r2SCAN meta-GGA run on a Si dangling bond (backed by two O and one Si) near the interface of SiO2 on Si(110), 1.4 Å into the amorphous SiO2 from interface 1, total charge 0, reaction: Si-H → H in one of that atom's back bonds (remark: one path at one site in one model; the bonds that change differ from those named; the same calculation in HSE06 missed its lab check) finished: energy difference between final and initial states, E_f − E_i = 1.79 eV
r2SCAN meta-GGA run on regular Ga-O bond near the a-HfO2/a-InGaZnO4 interface, 1.4 Å into the amorphous InGaZnO4 from interface 1, total charge 0, reaction: among the atoms of Ga-O + HF, a step that breaks Ga-O, In-O, In-O, In-O, In-F, In-O, In-O, Zn-O, Zn-O, O-Hf, O-Hf and Hf-O and forms Ga-F, Ga-O, Ga-O, Ga-O, In-O, In-O, In-O, In-O, Zn-O, O-Hf, Hf-O, Hf-O and Hf-H (remark: one path at one site in one model; may include a change elsewhere in the stack; not checked against measurements) finished: energy difference between final and initial states, E_f − E_i = 1.16 eV
HISS run on V_O near the a-SiO2/a-InGaZnO4 interface, model 2, 1.8 Å into the amorphous SiO2 from interface 1, total charge +1, reaction: among the atoms of Si-H-Si, a step that breaks In-O, In-O, Zn-O, O-Si and Si-H and forms In-O, In-O, Si-Si and O-H (remark: one path at one site in one model; the products have a lower arrangement; not checked against measurements) finished: energy difference between final and initial states, E_f − E_i = 2.10 eV
LC-ωPBE run on an N dangling bond (backed by two Si and one Al) near the interface of Si3N4 on the polar faces of Al0.25Ga0.75N, 1.2 Å into the amorphous Si3N4 from interface 1, the metal face, (0001), of Al0.25Ga0.75N against Si3N4, total charge 0, reaction: N• + H2 → N-H + H (remark: one path at one site in one model; the released atom ends up bonded, not free; an end point may not be fully relaxed; the start is hardly a minimum; the path dips below its end; not checked against measurements) finished: energy difference between final and initial states, E_f − E_i = -0.89 eV